Calculated properties

Ni7Ge in Fm-3m, +2.4% biaxial strain in the (001) plane by r²SCAN => density 9.109 g/cc, mean nearest-neighbor separation 2.478 angstrom, minimum first-shell distance around Ge 2.478 angstrom, distance from germanium to the furthest atom in its first coordination sphere 2.541 angstrom, strain component in the direction normal to (001) -2.802 %